Calculated properties

crystal  functional  remark  result
I4/mcm CsN3(100) on P63mc ZnS(10-10) [4H polytype]  r2SCAN+rVV10  -  work of separation W_sep 0.619 J/m2; minimum atom–atom distance between film and substrate 2.02 Å; potential step due to the interface dipole -2.04 eV
Fm-3m KI(100) on Fm-3m RbI(100)  r2SCAN+rVV10  -  work of separation W_sep 0.312 J/m2; minimum atom–atom distance between film and substrate 3.52 Å; potential step due to the interface dipole 0.266 eV
Al (111) [Fm-3m] grown on GaP (111)A [F-43m], lattice match 4  r2SCAN+rVV10  this method failed a lab check: work of separation  work of separation W_sep 1.53 J/m2
Ru2B3 (10-12) [P6_3/mmc] grown on CdS (10-10) [P6_3mc]  r2SCAN+rVV10  this method failed a lab check: work of separation  work of separation W_sep 1.42 J/m2
AlAs (110) [F-43m] grown on CaSnF6 (01-12) [R-3], lattice match 2  r2SCAN+rVV10  -  work of separation W_sep 0.720 J/m2; minimum atom–atom distance between film and substrate 1.85 Å; potential step due to the interface dipole 1.22 eV
Pm-3m ScF3(110) on P63/mmc MoSe2(0001)  r2SCAN+rVV10  -  work of separation W_sep 0.120 J/m2; minimum atom–atom distance between film and substrate 3.20 Å; potential step due to the interface dipole -0.0488 eV
Sr3V2O8 (0001) [R-3m] grown on AlAs (110) [F-43m]  r2SCAN+rVV10  -  work of separation W_sep 0.724 J/m2; minimum atom–atom distance between film and substrate 1.80 Å; potential step due to the interface dipole -2.94 eV
Mo3Ge (111) [Pm-3n] grown on WTe2 (001) [Pmn2_1]  r2SCAN+rVV10  -  work of separation W_sep 1.67 J/m2; minimum atom–atom distance between film and substrate 2.73 Å; ΔΦ (Mo3Ge relative to WTe2) -0.640 eV
ZrRh3 (100) [Pm-3m] grown on Cu (100) [Fm-3m]  r2SCAN+rVV10  -  work of separation W_sep 3.59 J/m2; minimum atom–atom distance between film and substrate 2.39 Å; ΔΦ (ZrRh3 relative to Cu) 0.199 eV
TbNiSb (110) [F-43m] grown on Mg2Si (110) [Fm-3m]  r2SCAN+rVV10  -  work of separation W_sep 1.94 J/m2; minimum atom–atom distance between film and substrate 2.31 Å; potential step due to the interface dipole -0.0697 eV
P63/mmc AlTi4N3(0001) on P63/mmc Ti2AlN(0001), fit 2  r2SCAN+rVV10  -  work of separation W_sep 4.87 J/m2; minimum atom–atom distance between film and substrate 2.63 Å; ΔΦ (AlTi4N3 relative to Ti2AlN) 0.0176 eV
InI (010) [Cmcm] grown on AgCd2GaS4 (100) [Pmn2_1]  r2SCAN+rVV10  -  work of separation W_sep 0.409 J/m2; minimum atom–atom distance between film and substrate 2.78 Å; potential step due to the interface dipole -0.522 eV